Calculations on Sn on Ga's site next to a vacancy of Ga in wurtzite GaN [P63mc] (charge -1, spin 1/2, about C1 symmetry, nucleus: Ga with 4 N at 1.92 to 1.96 Å, 1.92 Å from the atom with the most spin, the lower in isotropic coupling's size of 2 such) with HSE06 yield a ⁶⁹Ga quadrupole coupling constant of 13.7 MHz, a quadrupolar asymmetry parameter η_Q of 0.37, a N↑ − N↓ in the atom's Voronoi cell of -0.005 electrons, an integrated s spin density inside the atomic PAW sphere of -0.006 electrons, a spin-up minus spin-down p occupation in the atom's PAW sphere of -0.011 electrons and an atomic d spin population ρ_d (PAW sphere) of 0.009 electrons.